DFT results

Q: What does r2SCAN give for a neutral vacant Zn site in ZnGaBi in F-43m (supercell size: 24 atoms, reference: pure elements) (remark: doubtful)?
A: The E_form is 0.00 eV.

Task: estimate the PET-OMAD-S (machine-learned potential) result for a neutral Cu vacancy in PdCuZnAl in P4mm (32-atom cell, from the pure elements).
Answer: E_form 0.56 eV